Computed values

Compound; Space group; Method; Remark; Energy relative to the R-3 order [meV/atom]
trigonal copper aluminum fluoride (CuAlF6); #147; WC; doubtful: it includes the strain energy of another functional's geometry; -46.01